Calculated properties

At the PBEsol level, Fe-site Mn in AgFeS2O8 (C2/m) (1 of 4 replaced) (remark: not the ground state; doubtful: the moment doesn't fit the electron count, so bands are partly filled on this k-mesh) shows a total magnetic moment per cell of 18.76 μB and a highest spin magnetic moment among all atomic sites of 3.879 μB.

At the PBEsol level, neutral Li on the Sn site in Li2SnF6 (lithium hexafluorostannate) (P42/mnm) (36-atom simulation cell) shows a total magnetic moment per cell of 3 μB and a highest spin magnetic moment among all atomic sites of 0.494 μB.

At the r²SCAN level, Al-site Na in chalcopyrite silver aluminium selenide (x_Na = 25%) (remark: doubtful: the moment doesn't fit the electron count, so bands are partly filled on this k-mesh) shows a total magnetic moment per cell of 0.546 μB and a highest spin magnetic moment among all atomic sites of 0.099 μB.

At the r²SCAN level, a neutral In vacancy defect in In4GaP5 (I-4) (30-atom simulation cell) shows a total magnetic moment per cell of 3 μB and a highest spin magnetic moment among all atomic sites of 0.420 μB.

At the WC level, N-site Ge in cubic antiperovskite Sr3NBi (1 of 7 replaced) (remark: doubtful) shows a total magnetic moment per cell of 0.175 μB and a highest spin magnetic moment among all atomic sites of 0.077 μB.

At the r²SCAN level, a neutral N interstitial in cubic hafnium(IV) nitride (I-43d) (28-atom simulation cell) shows a total magnetic moment per cell of 1 μB and a highest spin magnetic moment among all atomic sites of 0.244 μB.

At the r²SCAN+D3(BJ) level, Al-site Cd (next to 1 Al and 3 Te) in GaAl2Te3 (C2/m) (1 of 12 replaced) (remark: doubtful: the moment doesn't fit the electron count, so bands are partly filled on this k-mesh) shows a total magnetic moment per cell of 0.750 μB and a highest spin magnetic moment among all atomic sites of 0.146 μB.

At the DD-RSH-CAM level, a neutral N vacancy defect in Ca2NCl (calcium nitride chloride) (P63/mmc) (32-atom simulation cell) (remark: doubtful) shows a total magnetic moment per cell of 0.500 μB and a highest spin magnetic moment among all atomic sites of 0.021 μB.